When zincblende gallium nitride (biaxial ε∥ = -2.4%, (001) plane) is calculated with rMS-RPBEl, the energy relative to the unstrained cell is 10.56 meV/atom and the mean in-plane stress, positive in tension is -7.427 GPa.